Computed values

compound & symmetry & system & functional & remark & result \\
\hline
elementary step CHCC(C)CHCHC* + * → CCHCHC(C)CC* + H* on Ir(211) & - & - & rev-vdW-DF2 & - & C-H distance in the transition state (breaking bond) 1.44 Å; magnitude of the transition state's imaginary frequency (rigid slab) 839 cm-1; net Bader charge on the adsorbate in the transition state -0.92 e; zero-point correction to the forward barrier -0.15 eV \\
Si(111), with one H on each top Si atom, after adsorbing 3.5 HCl per nm² & - & removal of one surface atom as SiCl3(g), 1.15 nm² cell & r2SCAN+rVV10 & not checked against measurements; a rebuilt layer, which a real surface needn't reach; an upper bound & removal energy (at the easiest site found, with any ligands taken from the surface) 3.03 eV \\
gaseous [InI3]2 & - & name: indium triiodide dimer & ωB97X-D3(BJ) & - & In-In distance 3.625 Å; shortest In-I distance 2.602 Å \\
hydroxylated monoclinic HfO2(-111), with 2.3 terminal OH and 2.3 bridging OH per nm² & - & reaction O-H* + Si2Cl6 → O-Si(SiCl3)Cl2* + HCl (first ligand exchange; SiCl3 = trichlorosilyl), 1.31 nm² cell & transition-state theory on HSE06-D3(BJ)//r2SCAN+rVV10 & r2SCAN+rVV10 missed its lab check on barriers; a higher saddle may lie on the way; the saddle may be that of another motion & log10 of the rate constant of crossing the barrier in s⁻¹ (from an intermediate, 100 °C) 2.5; log10 of the rate constant of crossing the barrier in s⁻¹ (from an intermediate, 200 °C) 4.8; log10 of the rate constant of crossing the barrier in s⁻¹ (from an intermediate, 300 °C) 6.3; log10 of the rate constant of crossing the barrier in s⁻¹ (from an intermediate, 400 °C) 7.4 \\
the reaction CHCHCHCH* + O* → CHCHCHC* + OH* on Ru(0001) & - & - & rev-vdW-DF2 & not checked against measurements & reaction energy (each species adsorbed separately) 0.37 eV \\
gallium nitride & - & vacancy on the Ga sublattice adjacent to Mn at the Ga position, net spin moment: 2 μB for charge -1, 3 μB for charge -2 & HSE06 + one-dimensional multiphonon theory & the spin is unsure; may be a broken-symmetry spin state; the carrier changes its orbital on the way; from an extrapolated curve; other routes probably dominate; depends on where the coupling is taken; such values missed their lab check badly, and real capture can be far faster & direct multiphonon capture cross-section at 300 K (hole capture at charge -2) 1.7e-19 cm²; direct multiphonon capture cross-section at 150 K (hole capture at charge -2) 7.3e-20 cm²; direct multiphonon capture cross-section at 450 K (hole capture at charge -2) 7.3e-19 cm²; direct multiphonon capture coefficient at 300 K (hole capture at charge -2) 1.8e-12 cm³/s; activation energy of the capture cross-section near 300 K (hole capture at charge -2) 0.07 eV \\
O-covered Mo(110) (0.50 ML, threefold sites, 2×1) & - & C atom (in CH3; bonded to 3 H, and to 3 Mo of the surface) of reacted AlMe3 (split into C2H6Al (on O) and CH3 (on Mo)), 0.89 nm⁻² coverage & r2SCAN+rVV10 & other products may be lower & shortest bond length C-H 1.10 Å; longest bond length C-H 1.11 Å; shortest bond length C-Mo (to the surface) 2.28 Å; longest bond length C-Mo (to the surface) 2.66 Å; height above the adsorbate-free surface's top heavy atom 0.7 Å \\
trinickel silicide & #221 & one B atom captured by the Si monovacancy, 12 Ni around B, vacancy creation plus B insertion, α-boron and elemental Si reservoirs & RPBE on rescaled r2SCAN geometries & not checked against measurements & solution energy (without zero-point energy) 2.36 eV \\
the reaction AlH3(N(CH3)3)* → AlH2(N(CH3)3)* + H* on Al-terminated θ-CuAl2(001) precovered with 1.1 acac per nm² & - & 1.83 nm² cell, acac: acetylacetonate & harmonic transition-state theory on optB88-vdW//rev-vdW-DF2 & the same calculation in rev-vdW-DF2 missed its lab check on clean surfaces' barriers; may be too fast, as any rise to the separated fragments isn't counted & log10 of the forward rate constant in s⁻¹ (200 °C) 7.2; log10 of the forward rate constant in s⁻¹ (300 °C) 8.3; log10 of the forward rate constant in s⁻¹ (400 °C) 9.1; log10 of the reaction probability per collision from the gas (300 °C, if the layer doesn't block it) 0.0 \\
an adlayer of atomic P on Cu(111) & - & 0.9 nm² cell & r2SCAN+rVV10//rev-vdW-DF2 & - & mean formation energy per adsorbate (15.5 per nm², against PH3(g) and H2(g)) -0.52 eV \\
clean surface of InGaZnO$_{4}$ in the amorphous phase & - & surface O atom (bonded to 2 Ga, and to Si of the adsorbate; 0.2 Å below the adsorbate-free surface's top heavy atom) beside intact adsorbed Si(OEt)4, 0.86 nm⁻² coverage & r2SCAN on r2SCAN+rVV10 geometries & one small patch, and a learned potential made the glass; at best metastable, as a reacted form is lower & Bader charge of O (ground state) -1.44 e; Bader charge of O (with the core hole, counting its charge) -0.85 e \\
α-quartz SiO2 & P3221 & interstitial Li, in the lowest form on its migration path & HSE06 & not checked against measurements & lowest principal value of the elastic dipole (positive if it expands the crystal) (charge +1, Fermi level at the valence band top) -0.5 eV; middle principal value of the elastic dipole (positive if it expands the crystal) (charge +1, Fermi level at the valence band top) 0.7 eV; highest principal value of the elastic dipole (positive if it expands the crystal) (charge +1, Fermi level at the valence band top) 2.2 eV \\
layer of atomic F on the Si-terminated CoSi2(111) surface & - & F coverage of 10.1 atoms/nm² & rev-vdW-DF2 & this method missed its lab check on pure metals; the thin clean slab is slightly more stable with its upper planes slid & mean adsorption energy per F atom (F taken from gaseous HF minus ½ H2, negative if exothermic) -1.16 eV \\
gas-phase reaction RuCp(SiH3)(CO)2 → RuCp(CO)2 + SiH3 & - & - & CCSD(T)//PBE0-D3(BJ) & not checked against measurements & bond dissociation enthalpy at 298 K 312.8 kJ/mol \\
Zr5Pd9P7 & Amm2 & r2SCAN structure, axes a < c < b & GGA-PBEsol & - & ballistic conductance per area (across the (001) plane) 0.152 ×10¹⁵ S/m²; ballistic conductance per area (across the (100) plane) 0.129 ×10¹⁵ S/m²; ballistic conductance per area (across the (010) plane) 0.0958 ×10¹⁵ S/m²; ballistic conductance per area (across the (110) plane) 0.129 ×10¹⁵ S/m²; ballistic conductance per area (across the (101) plane) 0.146 ×10¹⁵ S/m²; ballistic conductance per area (across the (011) plane) 0.150 ×10¹⁵ S/m² \\
4H-SiC/SiO$_{2}$ heterostructure formed on the polar faces (model no. 4) & - & O atom (bonded to 2 Si at 1.63 to 1.65 Å with an angle of 131°; 3.0 Å from the defect's centre; 0.9 Å into the amorphous SiO2 from the interface at the Si face (0001) of 4H-SiC) at a regular C-C bond with added H (charge -1; 0.5 Å into the 4H-SiC from the interface at the Si face (0001) of 4H-SiC) in a stack & r2SCAN ΔSCF on HSE06 geometries & atoms' shifts narrowly missed their lab check; one small model of the interface; the named bond stays whole, and another breaks & core-level O 1s binding-energy shift (relative to the same atom without the defect) -0.41 eV \\
interstitial fluorine just below the silicon-terminated (111) surface of C54-phase TiSi$_{2}$ & - & axes a < b < c, the most weakly bound atom of an adsorbed layer of 10.3 F atoms/nm² (7 per cell), with the others left on the surface, most stable site 2.15 to 4.3 Å deep & rev-vdW-DF2 & this method missed its lab check on pure metals; the clean surface is partly reconstructed; the layer reconstructs the surface, and other reconstructions may be lower; metastable, as a structure with a displaced host atom lies lower & energy relative to F on the surface 4.04 eV \\
freestanding (111)-oriented ZrO$_{2}$ thin film 2 cation layers thick, cut from the ferroelectric orthorhombic Pca2_1 phase & - & without surface passivation, polar axis along [001] & r2SCAN+rVV10 & not checked against measurements & spacing between cation layers 1 and 2 (counted from the polarization's positive face) 2.936 Å \\
gaseous GaH2(NEtMe) & - & name: (ethylmethylamido)dihydridogallium & PBE0-D3(BJ)//ωB97X-D3(BJ) & - & vertical ionization energy 8.09 eV \\
a-InGaO (In:Ga = 1:5) & - & O atom (bonded to 1 In and 2 Ga; 2.37 Å from the defect) at an O vacancy (charge +2; the missing O was bonded to 1 In and 3 Ga; nearest metals In at 2.0 Å, Ga at 2.2 Å, Ga at 2.4 Å, Ga at 2.8 Å and Ga at 3.3 Å) & HSE06 on r2SCAN geometries & such values missed their lab check; a learned potential made the glass; includes a lasting rearrangement of the glass & quadrupole coupling C_Q of ¹⁷O 5.79 MHz \\
beta-TiCu$_{4}$ & - & r2SCAN-relaxed structure, b < a < c & LAK + Boltzmann transport with a constant mean free path & the same calculation in r2SCAN missed its lab check; a component's sign depends on the scattering that is assumed & ordinary weak-field Hall coefficient at 295 K (negative if electron-like) (field along a) -0.847 ×10⁻¹⁰ m³/C; ordinary weak-field Hall coefficient at 295 K (negative if electron-like) (field along b) 0.400 ×10⁻¹⁰ m³/C; ordinary weak-field Hall coefficient at 295 K (negative if electron-like) (field along c) 0.380 ×10⁻¹⁰ m³/C; ordinary weak-field Hall coefficient at 295 K (negative if electron-like) (averaged over directions) -0.022 ×10⁻¹⁰ m³/C \\
germanium & #227 & boron on a germanium site at a coherent twin boundary (CTB) on (111), net charge -1 e & PBEsol on rescaled r2SCAN geometries (VASP) & not checked against measurements & segregation energy (on the site nearest the fault plane, negative if bound) 0.066 eV; segregation energy (on the lowest site near the fault, negative if bound) 0.003 eV \\
a-WO$_{3}$ with 4.1 OH/nm² (W native oxide model) & - & reaction hexyne → C6H9* + H* (by C-H scission; hexyne = 3-hexyne), at a gas pressure of 10 Pa, in a 1.46 nm² simulation cell & transition-state theory on rev-vdW-DF2//r2SCAN+rVV10 & this method missed its lab check on sticking probabilities; a lower path may exist; a spin crossing wasn't calculated; its electronic state is in doubt; one patch of a glass that a learned potential made; with estimated vibrations & log10 of the rate constant of the reaction from the adsorbed state in s⁻¹ (250 °C) -4.5 \\
amorphous Al2SiO5 & - & reaction Si-O + H2O → Si-OH + H-O of one molecule with one Si-O bond, at one 1.6 Å bond picked as typical, with the attacked Si bonded to 4 O, and the leaving O to 2 Si at an angle of 137° to the bond, with the molecule beside it, before it reacts & r2SCAN+rVV10 & a learned potential made the glass; other bonds change too & Bader charge of the attacked Si 3.25 e; Bader charge of the leaving O -1.64 e; Bader charge of the molecule's O -1.34 e; Bader charge of the transferred H 0.65 e \\